{"formula": "perovskite-structured BaZrO₃", "case": "(111) layer biaxially strained by 0%, C2/m space group, pseudocubic axes a, b, c sorted from shortest to longest", "xc": "PBEsol on r2SCAN+rVV10 geometries", "remark": "not checked against measurements; its symmetry isn't settled", "average a-axis dynamical effective charge of barium [e]": 2.74, "average Born effective charge of Ba along the b axis [e]": 2.74, "mean Ba Born charge Z* parallel to the c axis [e]": 2.76, "average a-axis dynamical effective charge of zirconium [e]": 6.10, "average Born effective charge of Zr along the b axis [e]": 6.10, "mean Zr Born charge Z* parallel to the c axis [e]": 6.11}
{"formula": "Ba-alloyed SrTiO₃ perovskite with 1 Ba on the Sr sublattice per 4 formula units", "case": "(001) film at -3% biaxial strain, space group Cmm2, pseudocubic axes a ≤ b", "xc": "PBEsol on r2SCAN+rVV10 geometries", "remark": "not checked against measurements; for one orientation of the dopants", "average a-axis dynamical effective charge of barium [e]": 2.73, "average Born effective charge of Ba along the b axis [e]": 2.76, "mean Ba Born charge Z* parallel to the c axis [e]": 2.85, "average a-axis dynamical effective charge of strontium [e]": 2.55, "average Born effective charge of Sr along the b axis [e]": 2.53, "mean Sr Born charge Z* parallel to the c axis [e]": 2.67}
{"formula": "Ba-alloyed SrTiO₃ perovskite with 3 Ba on the Sr sublattice per 4 formula units", "case": "lowest arrangement found, (111) film at +2% biaxial strain, space group Pm, pseudocubic axes a ≤ b ≤ c", "xc": "PBEsol on r2SCAN+rVV10 geometries", "remark": "not checked against measurements; for one orientation of the dopants", "average a-axis dynamical effective charge of barium [e]": 2.77, "average Born effective charge of Ba along the b axis [e]": 2.78, "mean Ba Born charge Z* parallel to the c axis [e]": 2.78, "average a-axis dynamical effective charge of strontium [e]": 2.61, "average Born effective charge of Sr along the b axis [e]": 2.61, "mean Sr Born charge Z* parallel to the c axis [e]": 2.61}